Simulation summary

| Compound | Case | Method | Remark | Adsorption energy before reaction (negative if bound) [eV] | Reaction energy (from the separated reactants to the separated products) [eV] | Reaction energy (from the separated reactants to the adsorbed products, before desorption) [eV] |
|---|---|---|---|---|---|---|
| α-cristobalite SiO2(101) slab with 4.9 single Si–OH groups per square nanometer of surface | reaction O-SiH2(NEt2)* + H2O → O-SiH(NEt2)(OH)* + H2 (co-reactant's ligand exchange; following O-H* + SiH2(NEt2)2 → O-SiH2(NEt2)* + HNEt2; the grafted Si is bonded to one O of the surface), 1.63 nm² supercell | HSE06-D3(BJ)//r2SCAN+rVV10 with a CCSD(T) cluster correction | not checked against measurements | -0.72 | -1.05 | -0.61 |